First-principles data

r2SCAN on r2SCAN+rVV10 geometries run on InGaZnO4 glass, one H2O molecule, lowest-energy solute site in one amorphous cell, centred 2.01 Å from the nearest atom of the solute-free host, minimum solute–host separation r(H–O) = 1.46 Å (remark: not checked against measurements; a learned potential made the glass; for the intact gas, which may also react with the glass) finished: incorporation energy relative to the isolated gas species (negative if bound) = -0.14 eV
PBEsol on rescaled r2SCAN geometries run on Ni3Al (Pm-3m), F bound to the Ni vacancy, F coordinated by 1 Al and 2 Ni, vacancy formation energy included, F referenced to F2 gas and removed Ni to elemental Ni (remark: not checked against measurements; run without spin, though r2SCAN would give the crystal moments) finished: dissolution energy neglecting zero-point vibrations = 0.24 eV, E_sol incl. r2SCAN ZPE = 0.25 eV
PBEsol on r2SCAN geometries run on Mg atom inserted into amorphous TiN, geometry-optimized from the largest cavities, site average (remark: not checked against measurements; a learned potential made the glass) finished: solution energy relative to bulk Mg = -0.15 eV
PBEsol on r2SCAN geometries run on extra magnesium atom in phosphosilicate glass with a 1:8 P-to-Si ratio, +2 charge state, Fermi level at the middle of the gap, averaged over supercells using the most stable site in each (remark: not checked against measurements; the glass is a bond-switching model) finished: solution energy relative to bulk Mg = -0.49 eV, solution energy relative to an isolated Mg atom = -2.20 eV
r2SCAN on r2SCAN+rVV10 geometries run on amorphous SiO2 of low density, one H2 molecule, at one cell's lowest site, centred 2.75 Å from the nearest atom of the undisturbed glass, closest contact H to O 2.54 Å (remark: not checked against measurements; the glass is a bond-switching model) finished: incorporation energy relative to the isolated gas species (negative if bound) = 0.00 eV
HSE06 on r2SCAN geometries run on an extra Cu atom in amorphous Al2SiO5, charge +2, Fermi level at mid-gap, mean over cells' lowest sites (remark: not checked against measurements; a learned potential made the glass) finished: solution energy relative to an isolated Cu atom = -1.01 eV
PBEsol on r2SCAN geometries run on Au atom inserted into amorphous Ti42Si8N50, geometry-optimized from the largest cavities, site average (remark: not checked against measurements; a learned potential made the glass; the glass settled further at some sites) finished: solution energy relative to bulk Au = 0.38 eV
PBEsol on r2SCAN geometries run on Li atom inserted into amorphous Y2Si2O7, +1 charge state, Fermi level at the middle of the gap, averaged over supercells using the most stable site in each (remark: not checked against measurements; a learned potential made the glass; the glass settled further in some cells) finished: solution energy relative to bulk Li = -2.10 eV, solution energy relative to an isolated Li atom = -3.78 eV